amorphous indium-zinc oxide (1:5 In:Zn), In atom (bonded to 6 O at 2.14 to 2.30 Å), defect-free, melt-quenched sample 4 / HSE06 on r²SCAN geometries (remark: such values missed their lab check, which had only other elements; a learned potential made the glass) / ¹¹⁵In quadrupole coupling C_Q (eQV_zz/h): -94 MHz
beta-Si3N4 (space group P6_3/m, #176), B_Si-Mg_Si complex, charge 0, spin 1/2, about C1 symmetry, nucleus: Si with 4 N at 1.70 to 1.92 Å, 2.72 Å from the atom with the most spin / DD-PBE0 on HSE06 geometries / net unpaired spin inside the atomic Voronoi polyhedron: 0.020 electrons
Zr-site co-substituted BaZrO3 perovskite (1 In + 1 Ta, 8-f.u. cell), lowest-energy configuration in the search, zero-stress geometry, symmetry P-1 / r²SCAN+rVV10 (remark: not checked against measurements; its symmetry isn't settled) / avg. bond distance for Ba: 2.957 Å / shortest bond distance involving barium: 2.908 Å / ECoN(Ba): 12.0 / largest Ba displacement magnitude u_max from ideal positions: 0.04 Å / avg. bond distance for Zr: 2.094 Å / shortest bond distance involving zirconium: 2.057 Å
A-La2O3, Sb_La center, spin magnetic moments of 0 and 1 μB in charge states 0 and -1, respectively / DD-r²SCAN (remark: one charge is never the lowest (negative U)) / acceptor ionization energy (0/-): 5.06 eV / (0/-) thermodynamic transition level below the conduction band edge: 0.97 eV
isolated In adatom on Ta(110) / transition-state theory on PBEsol with r²SCAN+rVV10's prefactor (remark: the same calculation in r2SCAN+rVV10 missed its lab check on barriers) / surface-diffusion hop rate per path, lowest-barrier direction, 25 °C: 8.5e+09 s⁻¹ / surface-diffusion hop rate per path, lowest-barrier direction, 100 °C: 2.5e+10 s⁻¹ / surface-diffusion hop rate per path, lowest-barrier direction, 250 °C: 8.4e+10 s⁻¹
cubic Cu (space group Fm-3m, #225), substitutional-interstitial V-O pair (V on the Cu site), 108-site cell, d_pair = 1.80 Å, 4 host neighbors in common, CN(O–Cu) = 5 / r2SCAN / shortest O-Cu interatomic distance: 2.00 Å
Sc–O bond cleavage in Sc(OH)F(H2O)-OSc(OH)2(H2O) (a cluster model of Sc2O3) by HF in aqueous solution, 3 extra explicit H2O, [etchant] = 1 M, incoming ligand coordinates to the metal first / ωB97M-V/SMD//B3LYP-D4 (remark: this method missed its lab check; the metal has fewer neighbors than in many solids, so may react far more easily than its film; the metal may hold too few waters; ωB97M-V's barriers on metals are below measured ones; forms with a further bridge, which can be much lower, were left out) / gas-phase electronic contribution to ΔG‡ at 25 °C: 35.0 kJ mol⁻¹ / continuum solvation contribution to the Gibbs energy of activation at 25 °C: 8.8 kJ mol⁻¹ / zero-point vibrational energy (ZPVE) contribution to the Gibbs energy of activation at 25 °C: 0.7 kJ mol⁻¹ / thermal enthalpy part of the Gibbs energy barrier at 25 °C: -5.4 kJ mol⁻¹ / ΔG‡ − ΔH‡ at 25 °C (entropic term, −TΔS‡): 11.3 kJ mol⁻¹
alpha-quartz SiO2 (space group P3_221, #154), Hf_Si-S_O complex, charge -1, spin 1/2, about C1 symmetry, nucleus: Si with 4 O at 1.60 to 1.62 Å, 4.89 Å from the atom with the most spin / r²SCAN on HSE06 geometries (remark: this charge is never the stable one; the isotropic part lacks core polarization) / Fermi-contact hyperfine coupling a for silicon-29: -43.1 MHz / ²⁹Si anisotropic hyperfine parameter b (with A∥ = a + 2b): -1.81 MHz
wurtzite AlN, Ce_Al center, uncharged, spin moment 1 μB per defect, 1e20 defects per cm³ / r²SCAN + T-matrix and Boltzmann transport (remark: this method missed its lab check; leaves out scattering by the defect's spin or reorientation) / phonon thermal conductivity normal to the c-axis at 300 K: 109 W/mK / lattice contribution to the thermal conductivity in the c direction at 300 K: 111 W/mK
a-Al2O3 (7.2 OH/nm²), C atom (in a molecule with no bond to the surface; bonded to 3 H and C; one of 2 alike) of intact adsorbed tricarbonyl(2,3-dimethylbutadiene)ruthenium, at a coverage of 0.90/nm² / r²SCAN ΔSCF on r²SCAN+rVV10 geometries (remark: its lab check passed, but had no case like this; one small patch, and a learned potential made the glass; the surface is metastable, as it has a lower form) / binding energy Eb of the carbon 1s level with respect to the vacuum level of the surface without adsorbates (calibrated to one measured line): 290.34 eV
monoclinic ZrO2 (space group P21/c), F on O's site next to Sr on Zr's site, charge -1, on the O site with 3 Zr at 2.05 to 2.16 Å / r2SCAN / q_Bader(O) for one atom 2.3 Å from the defect center: -1.35 e / average net Bader charge of 2 oxygen atoms at a distance of 2.5 Å from the defect centre: -1.29 e / q_Bader(Zr) for one atom 2.8 Å from the defect center: 2.66 e / q_Bader(O) for one atom 2.8 Å from the defect center: -1.36 e / average net Bader charge of 2 oxygen atoms at a distance of 3.1 Å from the defect centre: -1.33 e / q_Bader(Zr) for one atom 3.1 Å from the defect center: 2.66 e
Ru substituting for Si at the coincidence interface of tetragonal MoSi2(110) with Ta-terminated WC-type TaN(0001), one solute atom per 0.71 nm², matched at 4:9 surface cells, rotated by 0.1°, TaN strained by 2.8% and 2.5% / PBEsol (remark: the same calculation in r2SCAN missed its lab check; an idealized interface, with no sites tried inside the TaN; the conductor would break within itself first) / Δ(2γ_int) per solute atom in the Rice-Wang model, solute on the TaN fracture surface (negative = embrittling): 0.77 eV
amorphous Ga-Zn oxide (Ga:Zn = 1:5), H atom (neighbours Zn at 1.58 Å (which has 2 O), Ga at 1.85 Å (4 O); nearest O at 2.48 and 2.56 Å) at an O vacancy with one H 2.4 Å away (charge 0; as H on metal; the missing O was bonded to 1 Ga and 3 Zn; the metals nearest to the vacant site are Ga at 1.7 Å, Zn at 2.1 Å, Zn at 2.1 Å, Zn at 2.5 Å and Ga at 3.2 Å) / LAK on r²SCAN geometries (remark: not checked against measurements; a learned potential made the glass; this form is never the stable one in HSE06) / ¹H a_iso: 43.2 MHz / principal hyperfine parameter Aii of ¹H (smallest in magnitude): 40.9 MHz / second-strongest principal hyperfine coupling to the hydrogen-1 nucleus: 42.8 MHz / largest-magnitude eigenvalue of the ¹H hyperfine matrix: 45.8 MHz
fluorinated wurtzite ZnO(10-10), with 11.9 F per nm², ligand transfer F* + B(NMe2)3 → NMe2* + BF(NMe2)2, which hands NMe2 to a top Zn atom (originally bonded to 4 F and 1 O), 1.34 nm² cell / HSE06-D3(BJ)//r²SCAN+rVV10 (remark: not checked against measurements; other bonds change too; the surface is metastable, as it has a lower form) / final-state energy before desorption, relative to the separated reactants: -0.91 eV
aqueous cleavage of the Ge-N bond of Ge(OH)3-NHGeH3 (a cluster model of germanium oxynitride) by H2O2 (keeping its O-O bond), 3 additional explicit water molecules, 1 M etchant, associative mechanism / PBE0-D3(BJ)/SMD//B3LYP-D4 (remark: this method missed its lab check) / Δ‡G at 25 °C (greatest increase from the reactants or any preceding local minimum): 50.5 kJ mol⁻¹ / log10 of the per-bond transition state theory rate in s⁻¹ at 25 °C in 1 M etchant: 3.9
tetragonal Al1 Ti1 (space group P4/mmm, #123), He_i center, in a 1 bar helium atmosphere, barring compound formation / PBEsol on rescaled r²SCAN geometries (remark: not checked against measurements; run without spin, though r2SCAN would give the crystal moments) / log₁₀ ceq (dissolved He atoms per host atom, T = 100 °C): -51.4 / log₁₀ ceq (dissolved He atoms per host atom, T = 400 °C): -31.1 / log₁₀ ceq (dissolved He atoms per host atom, T = 800 °C): -21.7